With HSE06 hybrid DFT, we obtain for SnSr4Te5 in I4 a calculated minimum direct band gap of 2.22 eV, a calculated E_gap with SO coupling of 2.10 eV and a calculated smallest same-k valence-to-conduction gap with SOC of 2.15 eV. With r²SCAN+rVV10, we obtain for TbDyNBrCl2 in C2/m an electron density-of-states effective mass of 1.2 m0, a NC (300 K) of 3.1e+19 per cm³, a CB1–CB2 separation of 1.49 eV, an effective hole mass of 2.5 m0, a hole density-of-states effective mass of 7.8 m0 and a valence band effective density of states Nv at 300 K of 5.5e+20 per cm³. With r²SCAN+rVV10, we obtain for In3HgF3 in P2_1/m a Drude plasma energy ħΩ_p of 1.74 eV, a square root of the mean-square Fermi velocity of 2.85 ×10⁵ m/s, a ρλ of 54.7 ×10⁻¹⁶ Ω m², a min. plasma freq. of 0.95 eV, a ħω_p (max) of 2.47 eV and a figure of merit ρλ along the optimal transport axis of 33.4 ×10⁻¹⁶ Ω m². With r2SCAN meta-GGA, we obtain for AgIn(SO4)2 in C2/m a bulk modulus of elasticity of 30.8 GPa. With r2SCAN meta-GGA, we obtain for Ga3ZnPd4Ba2 in P-4m2 an ε2 at 3 eV excluding the intraband (Drude) term of 6.6 and an ε2 at 5 eV excluding the intraband (Drude) term of 4.7. Calculations on Ru3Ba2O8 in C2/m with r2SCAN meta-GGA yield a Ru–O nearest-neighbor distance of 1.96 Å and a Ba–O nearest-neighbor distance of 2.55 Å. Calculations on ZnIrRh2 in P4/mmm with r2SCAN meta-GGA yield a real part of the dielectric constant at a wavelength of 633 nm of -13 and an imaginary part of the dielectric function at 633 nm of 38. Calculations on PdBa2H4 in Pnma with r2SCAN meta-GGA yield a compression modulus of 41 GPa.